At the LDA level, Sn5C3 [P-43m, No. 215] (remark: without LO-TO splitting) shows a highest-frequency Γ mode without LO–TO splitting of 499 cm⁻¹.